Simulation summary

| formula | system | method | remark | product-state length of the newly formed O–Hf bond [Å] |
|---|---|---|---|---|
| amorphous HfO2 surface with an OH density of 6.7 nm⁻² | reaction C6H6N* + H2O → aniline + OH* at a full inhibitor layer of aniline (bound by aniline + OH* → C6H6N* + H2O; 4.2 per nm²), supercell area of 1.19 nm² | r²SCAN+rVV10 | one patch of a glass that a learned potential made | 2.21 |